{"formula": "MgO", "sg": "Fm-3m", "case": "Pd on Mg's site, charge 0, spin 1, about Oh symmetry", "xc": "PBEsol on HSE06 geometries", "total spin-up minus spin-down population of the Mg atoms [electrons]": 0.03, "total spin-up minus spin-down population of the O atoms [electrons]": 0.74, "total spin-up minus spin-down population of the Pd atoms [electrons]": 1.23}